Computed values

gas-phase dissociative ionization e⁻ + Ru(C4H6)(CO)3 → Ru(CO)3 + 1,3-C4H6⁺ + 2 e⁻, ligand: butadiene by ωB97M-V//ωB97X-D3(BJ) (remark: not checked against measurements) → thermochemical threshold energy at 0 K 11.53 eV
gas-phase reaction e + ScFCl2 → ScCl2 + F⁺ + 2e by B2GP-PLYP-D3(BJ)//ωB97X-D3(BJ) (remark: not checked against measurements) → thermochemical threshold energy at 0 K 24.25 eV
the gas-phase dissociative electron attachment e⁻ + ZrCl3(NH2) → ZrCl2(NH2) + Cl⁻ by CCSD(T)//ωB97X-D3(BJ) (remark: not checked against measurements) → thermochemical threshold energy at 0 K 1.43 eV
the gas-phase dissociative electron attachment e⁻ + ZrCl(NH2)2 → ZrCl(NH2)⁻ + NH2 by PBE0-D3(BJ)//ωB97X-D3(BJ) (remark: not checked against measurements) → thermochemical threshold energy at 0 K 3.65 eV
the gas-phase dissociative electron attachment e⁻ + SiF2Cl2 → SiFCl2⁻ + F by ωB97M-V//ωB97X-D3(BJ) (remark: not checked against measurements) → thermochemical threshold energy at 0 K 3.86 eV
electron-impact ion-pair formation from gas-phase SiHBrI giving SiBrI⁺ and H⁻ by r2SCAN-D4//ωB97X-D3(BJ) (remark: not checked against measurements) → thermochemical threshold energy at 0 K 10.28 eV
F⁻ production by DEA to gas-phase SnF3I with SnF2I as the neutral fragment by CCSD(T)//ωB97X-D3(BJ) (remark: not checked against measurements) → thermochemical threshold energy at 0 K 1.30 eV
gas-phase dissociative electron attachment e⁻ + SnMe(CF3) → SnMe + CF3⁻ by r2SCAN-D4//ωB97X-D3(BJ) (remark: not checked against measurements) → thermochemical threshold energy at 0 K 0.78 eV
gas-phase dissociative ionization e⁻ + SiH2(iBu) → SiH2⁺ + iBu + 2 e⁻ by r2SCAN-D4//ωB97X-D3(BJ) (remark: not checked against measurements) → thermochemical threshold energy at 0 K 11.64 eV
the gas-phase dissociative electron attachment e⁻ + SnCl4(NMe3) → SnCl4⁻ + NMe3 by B2GP-PLYP-D3(BJ)//ωB97X-D3(BJ) (remark: not checked against measurements) → thermochemical threshold energy at 0 K -1.58 eV
gas-phase ion-pair formation e⁻ + PN → P⁻ + N⁺ + e⁻, parent molecule: phosphorus mononitride by CCSD(T)//ωB97X-D3(BJ) (remark: not checked against measurements) → thermochemical threshold energy at 0 K 19.89 eV
the gas-phase dissociative electron attachment e⁻ + SnF4(thf) → SnF3(thf) + F⁻, thf: tetrahydrofuran by PBE0-D3(BJ)//ωB97X-D3(BJ) (remark: not checked against measurements) → thermochemical threshold energy at 0 K 1.41 eV